C_Si near the 4H-SiC(112̄0)/SiO₂ interface, a-SiO₂ side, 0.6 Å from interface 2, local coordination 1 C + 3 O by r2SCAN meta-GGA (remark: one site in one model; shallow levels aren't counted; involves a charge that breaks a bond of the interface's own; its depth differs with its charge) -> stable charge state q at EF = EV (4H-SiC) 2 e, q(EF = EC), 4H-SiC -2 e